First-principles data

1. Pt2Ni9Sb (P4/mmm): r²SCAN theoretical fundamental gap including spin–orbit effects 0.00 eV
2. UHI2 (R3m): r2SCAN+rVV10 E_hull 0.0 meV/atom, atomization energy per atom 3.85 eV/atom, theoretical density 7.22 g cm⁻³, ΔHf (incl. SOC) -1.002 eV/atom
3. BaSbO2I (Cmcm): r2SCAN+rVV10 ΔE(VB1–VB2) 0.84 eV
4. BaLaMgSbO6 (F-43m): r²SCAN average partial charge on barium by Bader partitioning 1.56 e, average partial charge on lanthanum by Bader partitioning 2.20 e, average partial charge on magnesium by Bader partitioning 1.77 e, average partial charge on antimony by Bader partitioning 3.06 e, average partial charge on oxygen by Bader partitioning -1.43 e
5. IrRbSbO6 (P312): HSE theoretical bandgap energy 1.74 eV
6. Rb4HI3 (P2/c): r2SCAN+rVV10 average partial charge on rubidium by Bader partitioning 0.81 e, average partial charge on hydrogen by Bader partitioning -0.80 e, average partial charge on iodine by Bader partitioning -0.82 e
7. Al6Cu3Rh (Pnnm): r²SCAN 4d-projected local density of states at the Fermi level per eV per rhodium atom 0.23, 3d-projected local density of states at the Fermi level per eV per copper atom 0.065, 3p-projected local density of states at the Fermi level per eV per aluminum atom 0.21
8. Ba4HfRu3O12 (R-3m): r²SCAN average partial charge on barium by Bader partitioning 1.62 e, average partial charge on hafnium by Bader partitioning 2.65 e, average partial charge on ruthenium by Bader partitioning 1.74 e, average partial charge on oxygen by Bader partitioning -1.19 e